First-principles data

FePt2 (space group Cmcm), (131) slab, FePt2-terminated, with FePt2 beneath | DFT (r2SCAN) | surface energy: 1.8 J/m^2
α-Fe6Ga5, (11-1) slab, terminated by half a layer of Ga, with Fe, Fe, Fe, Fe, 2 Ga, Fe, 2 Ga, Fe, Fe, Fe, Fe, 2 Ga and Fe beneath | DFT (r2SCAN) | WF: 4.4 eV
Ca3SiO (space group Imma), Cl substitutional on O, growth conditions giving the lowest defect formation energy | r2SCAN with HSE06 band edges | formation energy (E_F = E_g/2): 2.09 eV
calcium difluoride (CaF2) (space group Pnma), Li substitutional on Ca, growth conditions giving the lowest defect formation energy | r2SCAN with HSE06 band edges | ΔE_f(q = +1) with the Fermi energy at the VBM: 1.56 eV | ΔE_f(q = 0) with the Fermi energy at the VBM: 2.15 eV | ΔE_f(q = -1) with the Fermi energy at the VBM: 3.38 eV
C10H8Br4CdN2 (space group P2_1/c), (11-2) slab, terminated by H (out of C5H4Br), with CH (out of C3NH2), CBr (out of CdC4H2Br2), C (out of C3NH2), C2H (out of C5H4Br), N, HBr (out of HBr2) and Cd beneath, from the bulk band edges | hybrid DFT (HSE06) | ionization potential (IP): 6.9 eV
PtIn6Ga2O8 (space group Fm-3m), (111) slab, terminated by 3 O, with In3Ga beneath, from the bulk band edges | hybrid DFT (HSE06) | conduction band minimum below the vacuum level: 4.1 eV
Mg0.756Zn0.244Se (space group F-43m), configurationally random alloy | r2SCAN+rVV10 | average volume per atom: 25 A^3/atom
dicalcium manganate (Ca2MnO4) (space group I4/mmm), (100) slab, Ca2MnO4-terminated, with Ca2MnO4 beneath | r2SCAN+U | outward displacement of the outermost Ca atoms relative to the slab centre: -0.21 angstrom | outward displacement of the outermost Mn atoms relative to the slab centre: -0.10 angstrom
PZT 25/75 (Pb4ZrTi3O12) (space group I4mm), (110) slab, terminated by half a layer of O, with Pb2ZrTiO2 beneath, from the bulk band edges | DFT (r2SCAN) | ionization potential (IP): 5.4 eV
Ni8Pd (space group I4/mmm), (301) slab, Ni8Pd-terminated, with Ni8Pd beneath | DFT (r2SCAN) | site-projected magnetic moment of the outermost Ni atoms: 0.90 μ_B
BaMg1.5Ag0.5Ge2 (space group I4/mmm), configurationally random alloy | DFT (r2SCAN) | mixing energy: -6.3 meV/atom | interaction parameter Ω: -0.084 eV per shared site | ρ: 5.11 g/cm3 | volume expansion relative to Vegard's rule: -0.2 %
Y2GeO5 (space group C2/c), (10-1) surface, ending in O over O and Y | DFT (r2SCAN) | outward displacement of the outermost O atoms relative to the slab centre: -0.12 angstrom
InGa3N4 (space group P-43m), Mg substitutional on In | DD-RSH-CAM (remark: further charges may be stable) | (0/−) thermodynamic transition level above the valence band edge: 0.65 eV | (0/−) thermodynamic transition level below the conduction band edge: 1.74 eV
Ni1.5Zn1.5V2O8 (space group Cmce), configurationally random alloy | r2SCAN+U | mean absolute spin magnetic moment within Ni atomic spheres: 1.68 μ_B
manganese disulphide (MnS2) (space group C2/m) | r2SCAN+rVV10 | calculated band gap energy E_g of the free-standing monolayer: 0.62 eV
Nd2Te5 (space group Cmcm) | r2SCAN+rVV10 (remark: 4f levels left out) | E_exf per unit area: 22.5 meV Å⁻² | E_exfoliation: 31 meV/atom | N(E_F) of the monolayer: 0.17 per eV per atom | work function of the layer: 5.04 eV | single-layer thickness (outermost atoms, center to center): 18.57 angstrom
BiAlO3 (space group R-3) | r2SCAN+rVV10 | average volume per atom: 14 A^3/atom
hafnium dioxide (HfO2), neutral vacant O site (on the site with bonds of Hf 2.12, Hf 2.14, Hf 2.23, Hf 2.24 Å), polar orthorhombic, neutral | RPA+ on HSE06's orbitals (remark: this method missed its lab check) | energy of formation taking half the total energy of an isolated O2 molecule as the reference: 6.73 eV
sphalerite (zinc(II) sulfide), Cl–H defect pair (Cl_{S}–H_{i}) | DFT (r2SCAN) (remark: Cl_S–H_i(+2) is lower with its parts further apart) | (2+/0) thermodynamic transition level above the valence band edge: 0.99 eV
Ag3SbSe4 (space group Pmn2_1), Cr substitutional on Sb | r2SCAN+rVV10 with HSE06 band edges | (+/0) thermodynamic transition level above the valence band edge: 0.06 eV | (+/0) thermodynamic transition level below the conduction band edge: 0.81 eV | (0/−) thermodynamic transition level above the valence band edge: 0.58 eV | (0/−) thermodynamic transition level below the conduction band edge: 0.29 eV
Sr2CuGaO3S (space group P4/nmm), vacant Sr site, Wyckoff position 2c at (0.25, 0.25, 0.41), growth conditions giving the defect its lowest formation energy | r2SCAN with HSE06 band edges (remark: further charges may be stable) | ΔE_f(q = -2) with the Fermi energy at the VBM: 3.53 eV
Sc3Rh3GeAs2 (space group P-62m), (10-10) slab, Sc-terminated, with As beneath | DFT (r2SCAN) | outward displacement of the outermost Sc atoms relative to the slab centre: -0.17 angstrom
copper ditelluride (CuTe2) (space group Pa-3), (110) slab, CuTe-terminated, with Te beneath | DFT (r2SCAN) | WF: 5.1 eV
Na3Tm2InSe6 (space group C2/m) | r2SCAN+rVV10 (remark: 4f levels left out) | calculated min. direct gap: 1.98 eV